1. (0 1 0)-oriented Rh₂BaSi₂ surface in No. 14, 13.3 Å thick: DFT-r2SCAN surface energy γ 1.32 J/m^2
2. Cu₉Ag in No. 47: EAM (force field) (remark: without LO-TO splitting) highest Γ-point phonon frequency 257 cm^-1
3. NbTa₁₀, thin film exposing the (001) face, thickness ≈ 7 Å, indexed as {510} in the underlying cubic cell, Ti substituted for the outermost Ta: DFT-PBEsol average nearest-neighbour interatomic distance 2.737 Å, vertical height h between the lowest and highest atoms 6.140 Å, dNN between a substituted site and the rest of the film 2.709 Å
4. PdZrHfMg in No. 99: DFT-HSE06 computed bandgap 0.00 eV
5. (0 1 0)-oriented NiCuSbS₃ surface in No. 19, 11.1 Å thick: HISS (remark: doubtful: it includes the strain energy of another functional's geometry) surface energy γ 0.70 J/m^2
6. (1 1 0)-oriented In₂AuPd surface in No. 123, 4.7 Å thick: HSE12 computed bandgap 0.00 eV
7. Th3P4-type Hf₃N₄, Mn on the Hf site, Mn doping level: 16.7%: DFT-PBEsol lattice parameter a 6.688 Å, average distance from the dopant site to its 8 nearest neighbors 2.291 Å, ΔV/V (per-atom volumes) 1.221 %
8. RbBr2Cl in Cm, (010) surface, 12.8 Å film: DFT-HSE06 CBM depth below vacuum 3.92 eV
9. beta-GaSe in P63/mmc, Fe substituting for Ga, 1 in 16: r²SCAN+D3(BJ) substitution energy 1.72 eV
10. (1 0 1)-oriented PdRh₂Si₂ surface in No. 127, 10.3 Å thick: DFT-HSE06 electronic density of states near the Fermi level (within about 0.2 eV) 0.307 states/eV per atom
11. Fr2NaFeCl6 in Fm-3m, neutral O interstitial, 30-atom cell: TASK net magnetic moment of the simulation cell (spin only) 17 μB, largest local spin magnetic moment μ_spin 4.146 μB
12. Pt₂LaGe in No. 62: optB88-vdW electronic density of states near the Fermi level (within about 0.4 eV) 0.362 states/eV per atom
13. AgPt₅ in No. 65: EAM (force field) (remark: without LO-TO splitting) highest Γ-point phonon frequency 183 cm^-1
14. NiIr₂, thin film exposing the (001) face, thickness ≈ 12 Å, indexed as {110} in the underlying cubic cell, Pd substituted for the outermost Ir: DFT-r2SCAN vacuum work function 4.13 eV
15. (1 0 1)-oriented SnZr₂ surface in No. 140, 6.6 Å thick: optB88-vdW electronic density of states near the Fermi level (within about 0.2 eV) 1.208 states/eV per atom
16. Fe₄TiZr₃H₄ in No. 42: DFT-r2SCAN (remark: doubtful) formation energy per atom -0.22 eV atom⁻¹